Computed values

Pca2₁ HfO2, (111) film, equibiaxial strain +3% (tensile positive) | r²SCAN+rVV10 | effective coordination number of Hf 6.6 | mean bond length of Hf 2.142 Å | effective coordination number of O 3.3 | mean bond length of O 2.143 Å